First-principles data

PBEsol predicts that a complex of the C interstitial and a Ru vacancy defect in Ru2Si (space group Pnma) (vacancy on the 4c Ru site whose nearest neighbor is Si at 2.44 Å, in another hole beside the vacant site) (remark: not checked against measurements) has a formation energy relative to that of another arrangement of the same pair of -0.35 eV, a defect formation energy relative to the lowest-energy C site at the Ru-rich limit where a native defect becomes spontaneous of 1.26 eV, a defect formation energy relative to the lowest-energy C site at the Si-rich limit where a native defect becomes spontaneous of 0.58 eV and a relative formation energy of C (most stable site = 0) at chemical potentials midway between the two limits of 0.92 eV.
ωB97X-D3(BJ) gives the gas-phase formation of In(CH3)2Cl and Si(CH3)4 from In(CH3)3 and SiCl(CH3)3 via ligand exchange a change in entropy from reactants to products at 298 K and 1 bar of -23.9 J/(mol K) and a zero-point vibrational energy contribution to the heat of reaction of 4.4 kJ mol⁻¹.
r2SCAN+rVV10 on rev-vdW-DF2 geometries gives an ordered monolayer of the phosphonic acid C8H19O3P (R-PO(OH)2 → RPO3* + H2, R = octyl) on bare Ta(110) surface (areal density 5.21 nm⁻², 2-molecule supercell) (remark: not checked against measurements) an energy of reaction per attached molecule starting from the unfunctionalised substrate and the gas (negative if downhill) of -4.53 eV and a work function of the bare surface of 5.02 eV.
harmonic transition-state theory on optB88-vdW//rev-vdW-DF2 predicts that the reaction Ti(CH3)Cl3* → Ti(CH2)Cl3* + H* on Si-terminated C54-TiSi2(111) precovered with 17.6 H per nm² (cell cross-section 1.36 nm^2) (remark: the same calculation in rev-vdW-DF2 missed its lab check on clean surfaces' barriers; the surface itself rearranges; the layer rearranges into a higher form than its reference, and a lower one may exist; it may split as it lands; the layer has a lower arrangement that the search missed; the search may have missed a lower arrangement of the layer; may include a further rebuilding of the surface; may be too fast, as any rise to the separated fragments isn't counted) has a log10 k_fwd (s⁻¹) at 200 °C of -2.2, a log10 k_fwd (s⁻¹) at 300 °C of 0.5 and a log10 k_fwd (s⁻¹) at 400 °C of 2.3.
rev-vdW-DF2 gives CH3CH2OH(ads) → CH3CHOH(ads) + H(ads) on Mo(110) at a CO precoverage of 10.7 nm⁻² (cell cross-section 1.12 nm^2) (remark: this method missed its lab check on clean surfaces' barriers; it binds differently on the clean surface) a transition-state energy relative to that on the clean surface, both referenced to the gas phase of 0.92 eV.
PBEsol gives the B interstitial in alpha-CaF2 (lowest-energy structure on the migration pathway) (remark: a rival form or path lies close; the supercell may bias an open shell's anisotropy; not checked against measurements) a minimum principal component of the elastic dipole tensor, charge state -1, Fermi level at the valence band maximum (positive for expansion) of 9.0 eV, an intermediate principal value of the elastic dipole tensor (positive = expansive) for charge state -1, Fermi level at the VBM of 13.8 eV and a maximum eigenvalue of the elastic dipole tensor P_ij for q = -1 and E_F = E_VBM (positive = expansive) of 13.8 eV.
r2SCAN gives an In atom (bonded to 5 O; 3.47 Å from the defect) at interstitial H (charge -1; as H on metal; nearest metals Zn at 1.6 Å, In at 2.0 Å, In at 3.3 Å, In at 3.3 Å and Zn at 3.4 Å) in amorphous mixed oxide of indium, gallium and zinc in the atomic proportions 5:1:6 (remark: such values missed their lab check, which had only other elements; a learned potential made the glass; usually not the lowest form at this charge) a C_Q (e²qQ/h) of ¹¹⁵In of 248 MHz and a quadrupolar asymmetry of 0.53.
r2SCAN-D4//rev-vdW-DF2 predicts that solid Cr(C14H17)2 (C14H17 has SMILES Cc1cc2c(C)c(C)c(C)c(C)c2[cH-]1) (molecular crystal, space group C2/c, Z = 2 in the primitive cell) (remark: the same calculation in rev-vdW-DF2 missed its lab check on differences between like compounds) has an E_sub (no ZPE or thermal corrections) of 137.5 kJ mol⁻¹, a ΔH_sub(298 K) estimated as ΔE_static − 2RT of 132.6 kJ mol⁻¹ and a D4 London dispersion contribution to the sublimation energy (no vibrations) of 98.6 kJ mol⁻¹.